Calculated properties

According to PBE, a neutral oxygen monovacancy (V<sub>O</sub>) (3-fold site) in Cu<sub>7</sub>InO<sub>4</sub> (P2/m, No. 10) (24-atom supercell) has an average displacement of first-nearest-neighbor atoms away from the defect site of -0.232 Å and a max. displacement of host atoms of 0.366 Å.

According to PBE+D3(BJ), neutral gallium on the sulfur site (Ga<sub>S</sub>) in GaIn<sub>3</sub>Se<sub>3</sub>S (P3m1, No. 156) (32-atom supercell) has an average displacement of first-nearest-neighbor atoms away from the defect site of -0.137 Å and a max. displacement of host atoms of 0.139 Å.

At the r²SCAN level, a neutral iron monovacancy (V<sub>Fe</sub>) in zuktamrurite (FeP<sub>2</sub>) (24-atom supercell) shows an average displacement of first-nearest-neighbor atoms away from the defect site of -0.047 Å and a max. displacement of host atoms of 0.158 Å.

According to r²SCAN, neutral lead on the magnesium site (Pb<sub>Mg</sub>) in Pb<sub>2</sub>MgSSe<sub>2</sub> (P-3m1, No. 164) (24-atom supercell) has an average displacement of first-nearest-neighbor atoms away from the defect site of 0.162 Å and a max. displacement of host atoms of 0.162 Å.

At the PBE level, neutral nitrogen on the zinc site (N<sub>Zn</sub>) in ZnMg<sub>3</sub>N (R-3m, No. 166) (40-atom supercell) shows an average displacement of first-nearest-neighbor atoms away from the defect site of 0.041 Å and a max. displacement of host atoms of 0.107 Å.

At the PBE level, a neutral phosphorus monovacancy (V<sub>P</sub>) (site 2 of 3) in B<sub>3</sub>Al<sub>3</sub>P<sub>5</sub>As (Pmm2, No. 25) (24-atom supercell) shows an average displacement of first-nearest-neighbor atoms away from the defect site of 0.447 Å and a max. displacement of host atoms of 0.448 Å.

At the PBEsol level, a neutral niobium monovacancy (V<sub>Nb</sub>) in Cu<sub>2</sub>Nb (Fd-3m, No. 227) (24-atom supercell) shows an average displacement of first-nearest-neighbor atoms away from the defect site of -0.012 Å and a max. displacement of host atoms of 0.067 Å.

According to PBEsol, a neutral nickel monovacancy (V<sub>Ni</sub>) in pyrite-type NiS<sub>2</sub> (24-atom supercell) has an average displacement of first-nearest-neighbor atoms away from the defect site of 0.046 Å and a max. displacement of host atoms of 0.055 Å.

According to PBEsol, a neutral S-on-Se antisite in Cd2SSe (P3m1) (36-atom cell) has an average displacement of first-nearest-neighbor atoms away from the defect site of -0.086 Å and a max. displacement of host atoms of 0.102 Å.

At the PBEsol level, neutral silicon on the copper site (Si<sub>Cu</sub>) in CuZrSiP (P4/nmm, No. 129) (32-atom supercell) shows an average displacement of first-nearest-neighbor atoms away from the defect site of 0.021 Å and a max. displacement of host atoms of 0.114 Å.

According to PBEsol, a neutral silicon monovacancy (V<sub>Si</sub>) in Ru<sub>2</sub>LaSi<sub>2</sub> (I4/mmm, No. 139) (25-atom supercell) has an average displacement of first-nearest-neighbor atoms away from the defect site of -0.055 Å and a max. displacement of host atoms of 0.092 Å.

According to PBEsol, a neutral Si-on-Ni antisite in CoNiSi4 (Pmmn) (24-atom cell) has an average displacement of first-nearest-neighbor atoms away from the defect site of 0.092 Å and a max. displacement of host atoms of 0.097 Å.

According to r²SCAN, a neutral palladium monovacancy (V<sub>Pd</sub>) in AuPd (R-3m, No. 166) (32-atom supercell) has an average displacement of first-nearest-neighbor atoms away from the defect site of -0.030 Å and a max. displacement of host atoms of 0.048 Å.

At the PBE level, a neutral indium monovacancy (V<sub>In</sub>) (site 3 of 3) in Al<sub>2</sub>Ga<sub>3</sub>In<sub>3</sub>N<sub>8</sub> (Cm, No. 8) (32-atom supercell) shows an average displacement of first-nearest-neighbor atoms away from the defect site of 0.106 Å and a max. displacement of host atoms of 0.147 Å.

According to PBEsol, a neutral O vacancy in SiO2 (I41/amd) (30-atom cell) has an average displacement of first-nearest-neighbor atoms away from the defect site of -0.059 Å and a max. displacement of host atoms of 0.093 Å.

According to PBEsol, a neutral W-on-Ti antisite (next to 4 Mo, 6 Si and 2 Ti) in Ti2WMoSi4 (Pmm2) (32-atom cell) has an average displacement of first-nearest-neighbor atoms away from the defect site of -0.001 Å and a max. displacement of host atoms of 0.046 Å.

At the r²SCAN level, neutral antimony on the arsenic site (Sb<sub>As</sub>) (site 6 of 7) in ordered AlAs<sub>0.875</sub>Sb<sub>0.125</sub> (Pm, No. 6) (32-atom supercell) shows an average displacement of first-nearest-neighbor atoms away from the defect site of 0.142 Å and a max. displacement of host atoms of 0.157 Å.

At the PBEsol level, a neutral Te-on-Zn antisite in Zn2Cd3S4Te (I-4m2) (30-atom cell) shows an average displacement of first-nearest-neighbor atoms away from the defect site of 0.337 Å and a max. displacement of host atoms of 0.445 Å.

At the PBEsol level, a neutral Mg-on-Cd antisite (site 2 of 3) in MgCd3ZnTe5 (Cm) (30-atom cell) shows an average displacement of first-nearest-neighbor atoms away from the defect site of -0.024 Å and a max. displacement of host atoms of 0.029 Å.

At the r²SCAN level, a neutral titanium monovacancy (V<sub>Ti</sub>) in NbTiSi<sub>4</sub> (Amm2, No. 38) (30-atom supercell) shows an average displacement of first-nearest-neighbor atoms away from the defect site of -0.101 Å and a max. displacement of host atoms of 0.167 Å.

According to PBE, a neutral Ni vacancy in CoNi3Si8 (Pm-3m) (24-atom cell) has an average displacement of first-nearest-neighbor atoms away from the defect site of -0.049 Å and a max. displacement of host atoms of 0.268 Å.

According to PBEsol, neutral silicon on the cobalt site (Si<sub>Co</sub>) in B20 CoSi (P2<sub>1</sub>3, No. 198) (32-atom supercell) has an average displacement of first-nearest-neighbor atoms away from the defect site of 0.023 Å and a max. displacement of host atoms of 0.144 Å.

At the PBE level, a neutral cobalt monovacancy (V<sub>Co</sub>) in ordered Ta<sub>0.5</sub>Nb<sub>0.5</sub>Co<sub>2</sub> (F-43m, No. 216) (24-atom supercell) shows an average displacement of first-nearest-neighbor atoms away from the defect site of -0.064 Å and a max. displacement of host atoms of 0.072 Å.

According to PBE, a neutral carbon monovacancy (V<sub>C</sub>) (site 2 of 6) in MoSi<sub>2</sub>C<sub>3</sub> (P3m1, No. 156) (48-atom supercell) has an average displacement of first-nearest-neighbor atoms away from the defect site of 0.080 Å and a max. displacement of host atoms of 0.124 Å.